First-principles data

1. LaCoH$_{6}$ (space group R$\bar{3}$m): TM average electron effective mass 0.75 m_0
2. Be2Mg5S4Se3 (space group R3m): DFT-r2SCAN average electron effective mass 0.27 m_0
3. LiAcFeH$_{6}$ (space group P3m1): DFT-r2SCAN average electron effective mass 0.97 m_0
4. C$_{40}$H$_{42}$ (space group P$\bar{1}$): r²SCAN+D3(BJ) average electron effective mass 3.33 m_0
5. BeCaO2 (space group I-42d): DFT-r2SCAN average electron effective mass 3.06 m_0
6. Y$_{3}$GaO$_{6}$ (space group R3): DFT-HSE06 average electron effective mass 0.44 m_0
7. Ge$_{2}$H$_{4}$O$_{2}$SSe (space group Pc), at p = 3 GPa: HSE06+D3 average electron effective mass 0.64 m_0
8. SbB$_{3}$N$_{4}$ (space group Cm): r²SCAN+rVV10 average electron effective mass 0.50 m_0
9. YSc$_{3}$O$_{6}$ (space group R$\bar{3}$): LAK average electron effective mass 1.41 m_0
10. davemaoite (CaSiO$_{3}$) (space group Pm$\bar{3}$m), at p = 3 GPa: DFT (LDA) average electron effective mass 0.43 m_0
11. C2Cl6Zn (space group P21/c), at 2 GPa: rVV10 average electron effective mass 1.17 m_0
12. C$_{8}$H$_{2}$F$_{4}$S$_{4}$ (space group C2/m), at p = 4.5 GPa: rVV10 average electron effective mass 1.75 m_0